## gaseous Mn(OH)2, name: dihydroxomanganese
ωB97M-V//ωB97X-D3(BJ) results
Mn 4s character of the added electron's orbital in the geometry-optimised anion: 60 %
Mn 3d character of the added electron's orbital in the geometry-optimised anion: 23 %
weight of the relaxed anion's excess-electron orbital outside the span of the occupied free-atom shells: 13 %
root-mean-square (RMS) radius of the orbital occupied by the extra electron in the geometry-optimized anion: 2.4 Å